DFT results

## amorphous Ga2O3, hydroxyl's O at an O vacancy holding two H (charge +2)
LAK ΔSCF on r²SCAN geometries results
remark: a learned potential made the glass; without the cell's charged background, about 0.2 eV higher per unit of positive charge
O 1s core-level shift (CLS) averaged over 4 sites and referenced to the mean O binding energy in the defect-free film: 1.40 eV
shift in O 1s core-electron binding energy (ΔCEBE) from the O average of the film without defects, minimum of 4 sites: 1.18 eV
highest O 1s core-level shift among 4 sites, relative to the mean O 1s binding energy of the defect-free film: 1.73 eV